crystal  symmetry  theory  remark  magnetic moment per atom [μB/atom]
chalcopyrite zinc tin nitride  No. 122  PBEsol  -  0.00
ZrInCuTe4  No. 63  r2SCAN+rVV10  -  0.00
TiCo3S5  No. 82  r2SCAN+rVV10  the magnetic order is undecided  0.00
Mn3Ga2Si4  Cmcm  r2SCAN  -  0.00
SnZn3Ti2  No. 109  r2SCAN  -  0.00
RuGdO4  No. 2  r2SCAN  -  0.58
CrFeMnCoN4  No. 129  r2SCAN  -  0.51
TiCuS2  No. 147  r2SCAN+rVV10  -  0.06